Calculated properties

| Formula | Theory | Remark | Result |
|---|---|---|---|
| gas-phase reaction HfBr4 + NH3 → HfBr3(NH2) + HBr | ωB97M-V//PBE0-D3(BJ) | not checked against measurements; the barrier from the reactants' complex may be much higher | single-step enthalpy barrier at 298 K from separated reactants 73.3 kJ mol⁻¹; apparent Gibbs free energy barrier of the single step at 298 K and 1 bar, relative to infinitely separated reactants 112 kJ mol⁻¹; apparent Gibbs free energy barrier of the single step at 500 K and 1 bar, relative to infinitely separated reactants 140 kJ mol⁻¹; apparent Gibbs free energy barrier of the single step at 700 K and 1 bar, relative to infinitely separated reactants 166 kJ mol⁻¹ |
| the gas-phase reaction GaF3 + H2S → GaF2(SH) + HF | PBE0-D3(BJ) | not checked against measurements; the saddle lies below the separated products; the reactants first form a complex; the barrier from the reactants' complex may be much higher | single-step enthalpy barrier at 298 K from separated reactants -43.0 kJ mol⁻¹; ΔS‡ (298 K, 1 bar), one step, relative to separated reactants -141 J/(mol K) |